- orthorhombic Ge5SiC (Imm2), In substitutional on Ge (site 7 of 10), doped with 10% indium: optPBE-vdW (remark: doubtful) DOS near E_F (about ±0.4 eV) 0.176 states/eV per atom
- rhombohedral Mg2ScNbO6 (R3), Ru substitutional on Nb, substituted fraction x = 1/4: PBEsol (remark: doubtful) computed widest DOS gap near the Fermi level E_F 1.663 eV
- tetragonal MoPt6Pd (P4/mmm): r2SCAN cell volume per atom 15.2 Å3/atom
- ThNCl (P4/nmm): r2SCAN a-axis lattice constant 4.089 angstrom, c 7.008 angstrom [experiment: a = 4.097, c = 6.895 Å (PbFCl type)]
- K2Ti2O5 (C2/m), N substituting for O (next to 1 Ti), 1 in 20: HSE06 (remark: doubtful) computed widest DOS gap near the Fermi level E_F 2.305 eV
- rhombohedral La2CoCuO6 (R-3): r2SCAN (remark: doubtful) a-axis lattice constant 5.529 angstrom, c 13.13 angstrom, crystal density 7.110 g cm⁻³, mean NN distance 2.048 angstrom, shortest nearest-neighbor distance 1.944 angstrom
- RhBr3 (C2/m): rVV10 conduction-band effective mass 0.94 m0
- monoclinic Hf2SnS4Se2 (Cm), nanosheet, thickness 1 layer: WC computed E_g 0.74 eV